PBE0-D3(BJ)//ωB97X-D3(BJ) run on gaseous GeCl3(OH), name: trichloro(hydroxy)germane (remark: not checked against measurements) finished: vertical IP = 11.49 eV, adiabatic IP = 11.03 eV, VEA = 0.35 eV, EA (adiabatic) = 1.72 eV, vertical detachment energy (VDE) of the anion = 3.48 eV